First-principles data

* TaMn2 Laves phase: r2SCAN0 spin moment of Ta 0.46 μB, spin moment of Mn 4.16 μB